DFT results

The reaction MoF6 → MoF5* + F* at a full inhibitor layer of acetylacetone (enol) (bound by Hacac → C5H7O2* + ½ H2; 3.4 per nm²), less one molecule per cell, on TiN(100) (clean surface) (surface cell area 1.78 nm²) was studied in r²SCAN+rVV10 (remark: its electronic state is in doubt; other bonds change too), where its Mo–F distance between the reacting atoms in the transition state equals 2.38 Å and its F–Ti distance between the reacting atoms in the transition state equals 1.97 Å.